Formula & Symmetry & System & Theory & Remark & Result \\
\hline
wurtzite AlN & P6₃mc, no. 186 & Zr_Al-C_N associate, charge -1, spin 1/2, about Cs symmetry, nucleus: Al with 4 N at 1.84 to 1.90 Å, 3.22 Å from the atom with the most spin, mean of 2 alike & HSE06 & - & quadrupole coupling eQVzz/h of ²⁷Al -2.84 MHz; field-gradient asymmetry η 0.71; net spin on the atom (in its Voronoi cell) 0.011 electrons; net s spin on the atom (in its PAW sphere) 0.005 electrons; net p spin on the atom (in its PAW sphere) 0.005 electrons; net d spin on the atom (in its PAW sphere) 0.001 electrons \\
alpha-Al₂O₃ & - & Ge_Al-F_O associate, charge +1, spin 1/2, about C1 symmetry, nucleus: Al with 6 O at 1.86 to 1.97 Å, 3.55 Å from the atom with the most spin & PBEsol on HSE06 geometries & this charge is never the stable one & quadrupole coupling eQVzz/h of ²⁷Al 1.96 MHz; net spin on the atom (in its Voronoi cell) 0.004 electrons \\